* Cu(BF4)F (space group P4/n): r²SCAN+U electrons per atom (filled shells, Cu 3d) 9.1, band centre from the valence band top (filled shells, Cu 3d) -2.35 eV, electrons per atom (filled shells, B 2p) 0.8, band centre from the valence band top (filled shells, B 2p) -5.48 eV, electrons per atom (filled shells, F 2p) 5.6, band centre from the valence band top (filled shells, F 2p) -2.92 eV
* CsFe(SO4)2 (space group P-3): HSE06 calculated band gap 3.7 eV
* Ba1 Te8 Zr4 (space group R$\bar{3}$m, #166): r²SCAN+rVV10 absorption of a small sphere in water (400 to 700 nm) 14 μm²/μm³, absorption of a small sphere in water (700 to 1350 nm) 7.4 μm²/μm³
* Dy1 I6 Tb1 (space group C2, #5): r²SCAN+rVV10 volume 43 Å³ per atom
* Mn2Ni3Ga (space group P-3m1): r2SCAN formation energy -0.3 eV per atom
* Ga5 Ir4 Ni1 (space group P4/mmm, #123): r2SCAN interband ε2 (3 eV) 13, interband ε2 (5 eV) 7.6
* Co1 Zn6 (space group Fm$\bar{3}$m, #225): r2SCAN bulk modulus 104 GPa
* Al1 Si2 Tm2 (space group Immm, #71): r2SCAN electrons per atom (filled shells, Tm 5d) 2.3, band centre from the Fermi level (filled shells, Tm 5d) -2.20 eV, electrons per atom (filled shells, Al 3p) 2.2, band centre from the Fermi level (filled shells, Al 3p) -3.55 eV, electrons per atom (filled shells, Si 3p) 3.0, band centre from the Fermi level (filled shells, Si 3p) -3.13 eV